crystal	system	functional	remark	total energy relative to the ferroelectric orthorhombic (Pca2_1) film [meV per formula unit]
monoclinic (P21/c) ZrO2 with Er on 6.25% of the cation sites and compensating vacancies on 1.56% of the O sites	clamped to the polar phase's (001) plane at +2% biaxial strain, in its own lowest orientation, one quasi-random Zr30Er2O63 cell	HSE06 on r2SCAN+rVV10 geometries	not checked against measurements	-92.0
monoclinic (P21/c) Hf0.5Zr0.5O2 with Ba on 3.12% of the cation sites and compensating vacancies on 1.56% of the O sites	clamped to the polar phase's (111) plane at +3% biaxial strain, in its own lowest orientation, one quasi-random Zr16Hf15BaO63 cell	GGA-PBEsol	not checked against measurements	-48.3
polar orthorhombic HfO2 (space group 29) with cation-site Gd at 6.25% and compensating O vacancies on 1.56% of the O sublattice	coherent with the (001) plane of the polar phase at +1% biaxial strain, in its own most stable orientation, one SQS supercell (Hf30Gd2O63)	r²SCAN	not checked against measurements	-5.7
Hf0.5Zr0.5O2 in the tetragonal P42/nmc structure with Sr replacing 3.12% of the cations, charge-balanced by vacancies on 1.56% of the O sites	coherent with the (111) plane of the polar phase at +3% biaxial strain, in its own most stable orientation, one SQS supercell (Zr16Hf15SrO63)	r2SCAN+rVV10	this method missed its lab check; the tetragonal cell is distorted, and is tetragonal only on average	0.0
polar orthorhombic ZrO2 (space group 29) with cation-site Nd at 6.25% and compensating O vacancies on 1.56% of the O sublattice	coherent with the (111) plane of the polar phase at 0% biaxial strain, in its own most stable orientation, one SQS supercell (Zr30Nd2O63)	HSE06 on r2SCAN+rVV10 geometries	not checked against measurements	0.0
HfO2 in the tetragonal P42/nmc structure with Ba replacing 6.25% of the cations, charge-balanced by vacancies on 3.12% of the O sites	coherent with the (001) plane of the polar phase at +2% biaxial strain, in its own most stable orientation, one SQS supercell (Hf30Ba2O62)	LDA	the same calculation in r2SCAN+rVV10 missed its lab check; the tetragonal cell is distorted, and is tetragonal only on average	4.4
antipolar orthorhombic (Pbca) HfO2 with Y on 12.5% of the cation sites and compensating vacancies on 3.12% of the O sites	clamped to the polar phase's (001) plane at -2% biaxial strain, in its own lowest orientation, one quasi-random Hf28Y4O62 cell	HSE06 on r2SCAN+rVV10 geometries	not checked against measurements	-39.5
polar orthorhombic HfO2 (space group 29) with cation-site Gd at 12.5% and compensating O vacancies on 3.12% of the O sublattice	coherent with the (111) plane of the polar phase at -2% biaxial strain, in its own most stable orientation, one SQS supercell (Hf28Gd4O62)	GGA-PBEsol	not checked against measurements	-0.2
monoclinic (P21/c) ZrO2 with N on 3.12% of the anion sites and compensating vacancies on 1.56% of the O sites	clamped to the polar phase's (001) plane at -2% biaxial strain, in its own lowest orientation, Zr32O61N2 cell	r²SCAN	not checked against measurements	-43.6
tetragonal (P42/nmc) HfO2 with Mg on 6.25% of the cation sites and compensating vacancies on 3.12% of the O sites	clamped to the polar phase's (001) plane at -2% biaxial strain, in its own lowest orientation, one quasi-random Hf30Mg2O62 cell	GGA-PBEsol	the same calculation in r2SCAN+rVV10 missed its lab check; the tetragonal cell is distorted, and is tetragonal only on average	1.7
Lu:ZrO2 in the antipolar Pbca phase, 6.25 cation% Lu, with compensating V_O on 1.56% of O sites	coherent with the (111) plane of the polar phase at 0% biaxial strain, in its own most stable orientation, one SQS supercell (Zr30Lu2O63)	LDA	not checked against measurements	-9.2
yttrium-doped HfO2, monoclinic P21/c polymorph, 6.25% cation-site substitution, 1.56% of O sites vacant as compensation	coherent with the (001) plane of the polar phase at +2% biaxial strain, in its own most stable orientation, one SQS supercell (Hf30Y2O63)	HSE06 on r2SCAN+rVV10 geometries	not checked against measurements	-82.6
Er:Hf0.5Zr0.5O2 in the antipolar Pbca phase, 6.25 cation% Er, with compensating V_O on 1.56% of O sites	coherent with the (001) plane of the polar phase at 0% biaxial strain, in its own most stable orientation, one SQS supercell (Hf15Zr15Er2O63)	LDA	not checked against measurements	-10.7
Hf0.5Zr0.5O2 in the tetragonal P42/nmc structure with La replacing 12.5% of the cations, charge-balanced by vacancies on 3.12% of the O sites	coherent with the (111) plane of the polar phase at 0% biaxial strain, in its own most stable orientation, one SQS supercell (Hf14Zr14La4O62)	r2SCAN+rVV10	this method missed its lab check; the tetragonal cell is distorted, and is tetragonal only on average	-29.9
O-deficient orthorhombic Pca2_1 Hf0.5Zr0.5O2 with uncompensated vacancies on 3.12% of the O sites	coherent with the (111) plane of the polar phase at +2% biaxial strain, in its own most stable orientation, one SQS supercell (Hf16Zr16O62)	r2SCAN+rVV10	not checked against measurements	0.0
tetragonal Hf0.5Zr0.5O2 (P42/nmc)	coherent with the (011) plane of the polar phase at 0% biaxial strain, in its own most stable orientation, one SQS supercell (Hf16Zr16O64)	r2SCAN+rVV10	this method missed its lab check	58.3
m-phase ZrO2 (P21/c), uncompensated V_O site fraction 3.12%	epitaxially constrained to the polar phase's +2% biaxially strained (001) plane, in its own most stable orientation, Zr32O62 cell	r²SCAN	not checked against measurements	-73.3
O-deficient orthorhombic Pca2_1 ZrO2 with uncompensated vacancies on 1.56% of the O sites	epitaxially constrained to the polar phase's 0% biaxially strained (001) plane, in its own most stable orientation, Zr32O63 cell	r2SCAN+rVV10	not checked against measurements	0.0
Zn:Hf0.5Zr0.5O2 in the antipolar Pbca phase, 3.12 cation% Zn, with compensating V_O on 1.56% of O sites	coherent with the (111) plane of the polar phase at +2% biaxial strain, in its own most stable orientation, one SQS supercell (Zr16Hf15ZnO63)	r2SCAN+rVV10	not checked against measurements	1.3
o-ZrO2 (Pca2₁, polar)	film constrained in plane to the (011) net of the polar phase, biaxially strained by -3%, in its own energetically favored orientation	r²SCAN	not checked against measurements	0.0
non-polar orthorhombic (Pbcn) HfO2 with Al on 12.5% of the cation sites and compensating vacancies on 3.12% of the O sites	clamped to the polar phase's (001) plane at 0% biaxial strain, in its own lowest orientation, one quasi-random Hf28Al4O62 cell	HSE06 on r2SCAN+rVV10 geometries	not checked against measurements; a more distorted form of the stress-free polar phase is lower	-25.7
polar orthorhombic ZrO2 (space group 29) with cation-site Ba at 6.25% and compensating O vacancies on 3.12% of the O sublattice	coherent with the (111) plane of the polar phase at -2% biaxial strain, in its own most stable orientation, one SQS supercell (Zr30Ba2O62)	HSE06 on r2SCAN+rVV10 geometries	not checked against measurements	0.0
polar orthorhombic (Pca21) HfO2 with uncompensated vacancies on 3.12% of the O sites	clamped to the polar phase's (111) plane at +2% biaxial strain, in its own lowest orientation, Hf32O62 cell	r2SCAN+rVV10	not checked against measurements	0.0
tetragonal (P42/nmc) HfO2 with Sn on 6.25% of the cation sites	clamped to the polar phase's (001) plane at -2% biaxial strain, in its own lowest orientation, one quasi-random Hf30Sn2O64 cell	HSE06 on r2SCAN+rVV10 geometries	the same calculation in r2SCAN+rVV10 missed its lab check; the tetragonal cell is distorted, and is tetragonal only on average	44.7